{"compound": "fluorinated MgO(111), with 13.1 bridging F per nm²", "system": "recoil ejection of Mg from the surface, out-of-plane outward kick to Mg, recoil energy 16.58 eV, surface bonds 3 Mg-O and 3 Mg-F, 0.96 Å below the highest atom, 0.91 nm² cell, T 0 K, one MD run", "method": "r2SCAN molecular dynamics", "kinetic energy of the Mg along the normal (at 4.75 fs) [eV]": 15.46, "kinetic energy of the Mg along the normal (at 9.74 fs) [eV]": 14.07, "kinetic energy of the Mg along the normal (at 14.03 fs) [eV]": 13.53, "kinetic energy of the Mg along the normal (at 19.34 fs) [eV]": 12.14, "kinetic energy of the Mg along the normal (at 24.07 fs) [eV]": 10.16, "kinetic energy of the Mg along the normal (at 30.46 fs) [eV]": 7.51}